{"compound": "tetragonal KAgSe", "space_group": "P4/nmm", "system": "under +1.8% shear between [001] and [110]", "method": "PET-OMAD-S (machine-learned potential)", "remark": "without LO-TO splitting", "top optical phonon [cm-1]": 147}
{"compound": "rhombohedral CaMgBiI", "space_group": "R-3m", "method": "PET-OMat-S+D3(BJ) (machine-learned potential)", "shear modulus (Hill average) [GPa]": 12.75, "Young's modulus (Hill average) [GPa]": 32.21, "elastic constant C11 [GPa]": 52.65, "elastic constant C12 [GPa]": 20.59, "elastic constant C13 [GPa]": 12.13, "elastic constant C33 [GPa]": 25.67}
{"compound": "ZnCuO2", "space_group": "P4/mmm", "method": "HSE06+D3(BJ)", "volume [Å³/atom]": 9.2}
{"compound": "tetragonal TaTiNb₄Si₄", "space_group": "P4/m", "system": "biaxially strained by +1% in the (001) plane, cell otherwise fixed", "method": "SevenNet-0 (machine-learned potential)", "remark": "without LO-TO splitting", "top optical phonon [cm-1]": 375}